crystal & symmetry & case & functional & holes' deformation potential [eV] \\
\hline
Cd2Se3S & Pm & - & strained cells' levels (r²SCAN, without spin-orbit coupling) & 2.2 \\
NiGeS & #198 & temperature: 600, bands: hse06, carriers: holes, doping: 19 & strained cells' levels (r²SCAN, without spin-orbit coupling) & 1.9 \\
HgCd2ZnSb4 & Pc & - & strained cells' levels (r²SCAN, without spin-orbit coupling) & 2.2 \\
Au6Sn7Si3P12 & #5 & - & strained cells' levels (r²SCAN, without spin-orbit coupling) & 4.0 \\
TlBiTeSe & #160 & temperature: 300, bands: hse06, carriers: holes, doping: 19 & strained cells' levels (r²SCAN, without spin-orbit coupling) & 5.5 \\
ordered Sn0.5Ge0.5Te & #160 & temperature: 300, bands: hse06, carriers: holes, doping: 19 & strained cells' levels (r²SCAN, without spin-orbit coupling) & 3.4 \\
Ca3Bi2Te6 & #166 & - & strained cells' levels (r²SCAN, without spin-orbit coupling) & 3.9 \\
rhombohedral GeSb2Te4 & - & temperature: 600, bands: hse06, carriers: holes, doping: 19 & strained cells' levels (r²SCAN, without spin-orbit coupling) & 5.9 \\
Sr6Sn2NH & #225 & temperature: 600, bands: hse06, carriers: holes, doping: 19 & strained cells' levels (r²SCAN, without spin-orbit coupling) & 3.5 \\
Cu2GeO3 & #36 & temperature: 600, bands: hse06, carriers: holes, doping: 19 & strained cells' levels (r²SCAN, without spin-orbit coupling) & 1.6 \\
Sc2Te3 & #70 & temperature: 600, bands: hse06, carriers: holes, doping: 19 & strained cells' levels (r²SCAN, without spin-orbit coupling) & 1.8 \\
Au3TaTe4 & #215 & temperature: 600, bands: hse06, carriers: holes, doping: 19 & strained cells' levels (r²SCAN, without spin-orbit coupling) & 1.6 \\